Simulation summary

crystal & space group & functional & bulk modulus [GPa] \\
\hline
YInSe₂ & Amm2 & r2SCAN & 62 \\